trigonal NaBaLaI$_6$ [P3, #143] / DFT (PBEsol) / incompressibility 25 GPa
rhombohedral Ag$_6$TeS$_6$ [R-3m, #166] / SevenNet-0 (machine-learned potential) / incompressibility 50 GPa
monoclinic MgZn$_4$Al$_2$ [C2/m, #12] / PET-OMAD-S (machine-learned potential) / incompressibility 71 GPa
monoclinic CdHgC$_4$N$_4$Se$_2$S$_2$ [C2, #5] / DFT (PBEsol) / incompressibility 5 GPa
orthorhombic Ga$_3$Al$_5$ [Cmmm, #65] / DFT (PBEsol) / incompressibility 70 GPa
cubic La$_6$Ga$_2$NO [Fm-3m, #225] / PET-OMAD-S (machine-learned potential) / incompressibility 65 GPa
tetragonal Sc$_2$PdAu [P4/mmm, #123] / DFT (PBEsol) / incompressibility 120 GPa
monoclinic Y$_4$PAsBi$_2$ [P2/m, #10] / PET-OMat-S (machine-learned potential) / incompressibility 64 GPa